Simulation summary

monoclinic Sr2CdWO6 (001) surface in P2_1/c, no. 14, outermost layer O, subsurface 2 Sr, from the bulk band edges | HSE06 | ionization potential (IP) 5.30 eV